When one impact of a neutral 25 eV He atom on W(100) without adsorbates (projectile launched perpendicular to the surface, aimed to miss top-layer tungsten by 0.70 Å and tungsten 1.5 Å deep by 1.57 Å, 0 K substrate, depths taken from the highest host atom, negative above it) is calculated with r²SCAN molecular dynamics (remark: one trajectory, not a mean), the depth of the projectile (at 10.8 fs) is -0.54 Å, the depth of the projectile (at 12.8 fs) is -0.48 Å, the depth of the projectile (at 18.9 fs) is -0.45 Å, the depth of the projectile (at 25 fs) is -0.68 Å, the depth of the projectile (at 31.4 fs) is -2.03 Å and the depth of the projectile (at 37.2 fs) is -3.84 Å.